First-principles data

Be3WN4 [P63mc, No. 186]
functional: r²SCAN+rVV10
formation energy per atom: -1.0 eV per atom

CrTaO4 [P-421m, No. 113]
functional: r²SCAN
formation energy per atom: -2.8 eV per atom